Calculated properties

- Cs₂Se₂O₇ (P1), gap: HSE06, wavelength: 589, thickness: 500: an independent-particle absorption spectrum (r²SCAN, shifted to HSE06's gap) calculated blueshift of the optical absorption onset from the electronic band gap 0.68 eV, refractive index n (λ = 589 nm) 1.63, birefringence Δn at 589 nm 0.016
- CaSrSi₂F₁₂ (R3̄m), gap: G0W0, wavelength: 157, thickness: 500: an independent-particle absorption spectrum (r²SCAN, shifted to G0W0's gap) calculated blueshift of the optical absorption onset from the electronic band gap 0.71 eV, refractive index n (λ = 157 nm) 1.45, birefringence Δn at 157 nm 0.021
- corundum-type Nb₂Mg₄O₉, gap: HSE06, wavelength: 589, thickness: 500: an independent-particle absorption spectrum (r²SCAN, shifted to HSE06's gap) calculated blueshift of the optical absorption onset from the electronic band gap 0.04 eV, refractive index n (λ = 589 nm) 2.00, birefringence Δn at 589 nm 0.073
- ScLiGeS₄ (Pnma), gap: G0W0, wavelength: 589, thickness: 500: an independent-particle absorption spectrum (r²SCAN, shifted to G0W0's gap) calculated blueshift of the optical absorption onset from the electronic band gap 0.26 eV, refractive index n (λ = 589 nm) 2.39, birefringence Δn at 589 nm 0.200
- LiSi3BO8 (P1), gap: HSE06, wavelength: 589, thickness: 500: an independent-particle absorption spectrum (r²SCAN, shifted to HSE06's gap) calculated blueshift of the optical absorption onset from the electronic band gap 0.96 eV, refractive index n (λ = 589 nm) 1.55, birefringence Δn at 589 nm 0.008
- AuCs₂I (Fm3̄m), gap: G0W0, wavelength: 589, thickness: 500: an independent-particle absorption spectrum (r²SCAN, shifted to G0W0's gap) calculated blueshift of the optical absorption onset from the electronic band gap 0.16 eV, refractive index n (λ = 589 nm) 1.94, birefringence Δn at 589 nm 0.000
- BaTlF₅ (P2₁2₁2₁), gap: HSE06, wavelength: 589, thickness: 500: an independent-particle absorption spectrum (r²SCAN+rVV10, shifted to HSE06's gap) calculated blueshift of the optical absorption onset from the electronic band gap 0.10 eV, refractive index n (λ = 589 nm) 1.69, birefringence Δn at 589 nm 0.056
- MnF₃ (C2/c), gap: HSE06, wavelength: 589, thickness: 500: an independent-particle absorption spectrum (r²SCAN+U, shifted to HSE06's gap) calculated blueshift of the optical absorption onset from the electronic band gap 0.01 eV, refractive index n (λ = 589 nm) 1.88, birefringence Δn at 589 nm 0.240
- VAl₂O₄ (I4̄2d), gap: HSE06, wavelength: 589, thickness: 500: an independent-particle absorption spectrum (r²SCAN, shifted to HSE06's gap) calculated blueshift of the optical absorption onset from the electronic band gap 0.96 eV, refractive index n (λ = 589 nm) 1.97, birefringence Δn at 589 nm 0.017